formula & system & theory & remark & E$_m$ into a neighbouring V_W [eV] \\
\hline
amorphous Ru$_{46}$W$_{28}$N$_{26}$ with one W atom replaced by B & mean value over the sites sampled & r2SCAN meta-GGA & not checked against measurements; a learned potential made the glass; only 1 site gave a value; sites were chosen for an easy hop of the host's atom & 2.07 \\